DFT results

## a free-standing (112) film of 8 cation layers cut from tetragonal (P42/nmc) ZrO2, indexed on a 3.6 × 3.6 × 5.2 Å cell, with 1 × (O replaced by NH) on each face per 37 Å² cell
r2SCAN+rVV10 results
remark: not checked against measurements; it may have no barrier to the lower form; sensitive to the arrangement of H; only metastable
magnitude of the difference between its faces' vacuum levels: 0.01 eV
change in ionisation energy from the bare film (from the bulk band edge, mean of both faces): 0.88 eV